NiMnS2 (space group R-3m, rhombohedral)
functional: PBEsol
remark: doubtful
density of states N(E) averaged over approximately EF ± 0.2 eV: 0.316 states/eV per atom
average band velocity magnitude at EF: 4.029 10⁵ m/s
spin polarisation of the electronic states near the Fermi level: 55.73 %
maximum local spin moment: 3.611 μ_B